DFT results

Formula	Space group	Case	Method	Remark	Result	measured
hexagonal iron germanide(10-11) surface	-	film 7.7 angstroms in thickness	SevenNet-0 (machine-learned potential)	-	γ_surf 1.5 J m⁻²	-
Sc5MnCu4	P4/mmm	(101) surface, 12.5 Å film	HISS	-	density of states N(E) averaged over approximately E_F ± 0.2 eV 0.493 states/eV per atom; spin polarization near E_F -4.99 %; maximum site-projected spin moment 3.978 μ_B	-
Ga40Mo8Ge	R-3	neutral Ga vacancy defect (Vac_Ga) (site 1 of 8), calculated in a cell of 49 atoms	HSE06	-	theoretical E_gap (HOMO-LUMO) 0.000 eV	-
Cu2Au4Ba3(010) surface	C2/m	film 4.6 angstroms in thickness	r²SCAN	-	⟨d_NN⟩ 2.760 Å; film thickness t from the outermost nuclear positions 2.382 Å; shortest interatomic distance 2.497 Å	-
ordered MoSSe0.5Te0.5	-	2D sheet	r2SCAN+rVV10	doubtful	E_vac − E_CBM 3.7 eV	-
B2 iron monoaluminide	-	-	r²SCAN	-	lattice parameter a 2.851 Å	a = 2.91 Å (B2)
Cu2Mg2Ca(001) surface	C2/m	film 10.0 angstroms in thickness	HSE12s	doubtful: it includes the strain energy of another functional's geometry	γ_surf 0.8 J m⁻²	-
A15 AlMo3	-	In dopant on an Al site (In_Al), 12.5% In-doped	r²SCAN	-	density of states N(E) averaged over approximately E_F ± 0.4 eV 0.435 states/eV per atom	-